NiGeSe [P2₁/c, No. 14] by r²SCAN -> elastic stiffness C44 68.4 GPa, elastic stiffness C55 38.5 GPa, elastic stiffness C66 65.1 GPa, elastic stiffness C15 13.9 GPa, elastic stiffness C25 2.2 GPa, elastic stiffness C35 -20.0 GPa